Compound; Space group; Method; Root-mean-square Fermi speed ⟨v_F²⟩^(1/2) [10⁵ m/s]; ωp (E ∥ a) [eV]; ħω_p,b [eV]; ωp,c [eV]
YCu2Si2; #139; r²SCAN; 7.88; 5.02; 5.02; 4.89
Ti3Rh2; #123; r²SCAN; 3.23; 4.69; 4.69; 2.41
Y2Rh2Al; #71; r²SCAN; 4.52; 5.05; 2.47; 2.85
VRh; #65; r²SCAN; 3.80; 3.07; 2.99; 4.36
ScTi2Al5; #139; r²SCAN; 3.86; 3.83; 3.83; 3.06
Co3AlSi5; C2/c; r²SCAN; 5.39; 4.99; 4.71; 4.98
Fe4Co5; I4/mmm; r²SCAN; 5.53; 6.37; 6.37; 6.76
MnP-type NiGe; -; r²SCAN; 7.02; 5.23; 5.48; 4.77
MoIr2; #63; r²SCAN; 4.69; 2.92; 4.04; 6.43
Cu2HfGa; #225; r²SCAN; 8.63; 5.98; 5.98; 5.98
Zr6Cu16Al7; #225; r²SCAN; 2.43; 2.07; 2.07; 2.07
Ho2Rh3In; #166; r²SCAN; 4.57; 3.21; 3.21; 4.90
MnNi4Ga3; #123; r²SCAN; 4.49; 5.20; 5.20; 2.88
β-NiZn; #221; r²SCAN; 7.16; 6.49; 6.49; 6.49
RbCoNiAl9; #187; r²SCAN; 8.30; 2.58; 2.58; 4.45
La2Ni9Al; #65; r²SCAN; 2.62; 2.89; 3.12; 2.84
SrIr2Al5; #71; r²SCAN; 6.20; 5.61; 4.05; 4.17
NaCo2Al9; #191; r²SCAN; 6.47; 3.06; 3.06; 4.58
Lu2Ni3Si; #194; r²SCAN; 3.54; 2.29; 2.29; 4.16
ErCoSn; #62; r²SCAN; 1.90; 1.42; 1.60; 1.56
Ho3Fe2Ni7; #166; r²SCAN; 1.89; 2.18; 2.18; 1.66
ZrRh7; #225; r²SCAN; 5.37; 6.63; 6.63; 6.63
Sc3Rh4Cu; #123; r²SCAN; 5.26; 4.44; 4.44; 4.79
Cu15Al4Ge; #123; r²SCAN; 9.66; 7.76; 7.76; 6.90